{"formula": "clean Ta(110)", "case": "ordered monolayer of the carboxylic acid C12H25NO2 (R-COOH → RCOO* + ½ H2, R = 11-aminoundecyl), coverage 3.72 molecules nm⁻², 2 per surface cell", "xc": "r2SCAN+rVV10 on rev-vdW-DF2 geometries", "remark": "this kind of calculation missed its lab check; such changes were mostly too negative; a carboxylate has bent over, and binds through its carbon too", "work function shift relative to the uncoated surface [eV]": -1.51}
{"formula": "clean rutile TiO2(110)", "case": "ordered monolayer of the carboxylic acid C7HF5O2 (R-COOH → RCOO* + H*, R = pentafluorophenyl, H* on a surface anion), coverage 2.09 molecules nm⁻², 2 per surface cell", "xc": "BEEF-vdW on rev-vdW-DF2 geometries", "remark": "this kind of calculation missed its lab check; sensitive to the slab's thickness; such changes were mostly too negative", "work function shift ΔΦ on coating (vacuum-level step, excluding band bending) [eV]": -0.47}
{"formula": "clean Al(111)", "case": "ordered monolayer of the thiol C7H8S (R-SH → RS* + ½ H2, R = benzyl), coverage 3.63 molecules nm⁻², 1 per surface cell", "xc": "rev-vdW-DF2", "remark": "this kind of calculation missed its lab check; such changes were mostly too negative; a thicker slab binds a little more weakly", "work function shift relative to the uncoated surface [eV]": -0.70}
{"formula": "hydroxylated wurtzite ZnO(0001), with 5.6 bridging OH per nm²", "case": "ordered monolayer of the aminosilane C14H16F17NSi (O-H* + R-SiMe2(NMe2) → O-SiMe2R* + HNMe2, R = 1H,1H,2H,2H-perfluorodecyl), coverage 2.22 molecules nm⁻², 2 per surface cell", "xc": "rev-vdW-DF2", "remark": "this kind of calculation missed its lab check; the polar slab has an unscreened field; such changes were mostly too negative", "work function shift ΔΦ on coating (vacuum-level step, excluding band bending) [eV]": 1.30}
{"formula": "clean (100) facet of MgO", "case": "ordered monolayer of the phosphonic acid C10H6F17O3P (R-PO(OH)2 → RPO3H* + H*, R = 1H,1H,2H,2H-perfluorodecyl, H* on a surface anion), coverage 2.84 molecules nm⁻², 1 per surface cell", "xc": "rev-vdW-DF2", "remark": "this kind of calculation missed its lab check; such changes were mostly too negative", "work function shift ΔΦ on coating (vacuum-level step, excluding band bending) [eV]": 1.11}
{"formula": "clean (10-10) facet of AlN", "case": "ordered monolayer of the amine C12H27N (R-NH2 → RNH2*, R = dodecyl), coverage 2.59 molecules nm⁻², 2 per surface cell", "xc": "rev-vdW-DF2", "remark": "this kind of calculation missed its lab check; such changes were mostly too negative; protons moved, so the layer isn't quite the equation's product", "work function shift ΔΦ on coating (vacuum-level step, excluding band bending) [eV]": -0.95}
{"formula": "clean Ir(111)", "case": "ordered monolayer of the amine C4H11N (R-NH2 → RNH2*, R = butyl), coverage 4.49 molecules nm⁻², 2 per surface cell", "xc": "optB88-vdW on rev-vdW-DF2 geometries", "remark": "this kind of calculation missed its lab check; such changes were mostly too negative; noisy by about 0.05 eV", "work function shift relative to the uncoated surface [eV]": -3.35}
{"formula": "pristine (001) facet of monoclinic-phase WO3", "case": "ordered monolayer of the thiol C11H25NS (R-SH → RS* + H*, R = 11-aminoundecyl, H* on a surface anion), coverage 3.69 molecules nm⁻², 2 per surface cell", "xc": "r2SCAN+rVV10 on rev-vdW-DF2 geometries", "remark": "this kind of calculation missed its lab check; such changes were mostly too negative; protons moved, so the layer isn't quite the equation's product", "work function shift ΔΦ on coating (vacuum-level step, excluding band bending) [eV]": -2.47}
{"formula": "bare tetragonal SrTiO3(001), SrO-ended", "case": "ordered monolayer of the alcohol C10H5F17O (R-OH → RO* + H*, R = 1H,1H,2H,2H-perfluorodecyl, H* on a surface anion), coverage 2.2 molecules nm⁻², 2 per surface cell", "xc": "BEEF-vdW on rev-vdW-DF2 geometries", "remark": "this kind of calculation missed its lab check; such changes were mostly too negative", "work function shift ΔΦ on coating (vacuum-level step, excluding band bending) [eV]": 1.52}
{"formula": "diamond(111) with complete H termination of the top C atoms, one H each", "case": "ordered monolayer of the alkene C8H8 (C-H* + R-CH=CH2 → C-CH2CH2R*, R = phenyl), coverage 4.56 molecules nm⁻², 2 per surface cell", "xc": "rev-vdW-DF2", "remark": "this kind of calculation missed its lab check; such changes were mostly too negative", "work function shift ΔΦ on coating (vacuum-level step, excluding band bending) [eV]": -0.25}
{"formula": "clean Au(111)", "case": "ordered monolayer of the phosphonic acid C11H25O3P (R-PO(OH)2 → RPO3H* + ½ H2, R = undecyl), coverage 3.92 molecules nm⁻², 2 per surface cell", "xc": "BEEF-vdW on rev-vdW-DF2 geometries", "remark": "this kind of calculation missed its lab check; such changes were mostly too negative; without the herringbone reconstruction", "work function shift relative to the uncoated surface [eV]": -0.38}
{"formula": "bare β-Mo2N(001)", "case": "ordered monolayer of the carboxylic acid C5H10O2 (R-COOH → RCOO* + ½ H2, R = butyl), 5.54 molecules per nm², 1 per cell", "xc": "rev-vdW-DF2", "remark": "this kind of calculation missed its lab check; r2SCAN+rVV10's magnetism here may be an artefact; such changes were mostly too negative", "work function shift relative to the uncoated surface [eV]": -1.04}
{"formula": "clean Nb(110)", "case": "ordered monolayer of the amine C8H19N (R-NH2 → RNH2*, R = octyl), coverage 5.21 molecules nm⁻², 2 per surface cell", "xc": "optB88-vdW on rev-vdW-DF2 geometries", "remark": "this kind of calculation missed its lab check; such changes were mostly too negative; noisy by about 0.05 eV", "work function shift relative to the uncoated surface [eV]": -2.81}
{"formula": "clean Rh(111)", "case": "ordered monolayer of the thiol C6H5F9S (R-SH → RS* + ½ H2, R = 1H,1H,2H,2H-perfluorohexyl), coverage 2.68 molecules nm⁻², 1 per surface cell", "xc": "BEEF-vdW on rev-vdW-DF2 geometries", "remark": "this kind of calculation missed its lab check; such changes were mostly too negative", "work function shift relative to the uncoated surface [eV]": -0.14}
{"formula": "clean (110) facet of RuAl", "case": "ordered monolayer of the sulfonic acid C6H6O3S (R-SO3H → RSO3* + ½ H2, R = phenyl), coverage 3.19 molecules nm⁻², 2 per surface cell", "xc": "optB88-vdW on rev-vdW-DF2 geometries", "remark": "this kind of calculation missed its lab check; r2SCAN+rVV10's magnetism here may be an artefact; such changes were mostly too negative; noisy by about 0.05 eV; a ring has leant over, and binds through its carbons", "work function shift relative to the uncoated surface [eV]": -1.37}
{"formula": "bare NiAl(110)", "case": "ordered monolayer of the phosphonic acid C4H11O3P (R-PO(OH)2 → RPO3* + H2, R = butyl), 3.46 molecules per nm², 2 per cell", "xc": "optB88-vdW on rev-vdW-DF2 geometries", "remark": "this kind of calculation missed its lab check; such changes were mostly too negative; noisy by about 0.05 eV; the molecules pull a cation off the surface, and may etch it", "work function shift relative to the uncoated surface [eV]": -1.73}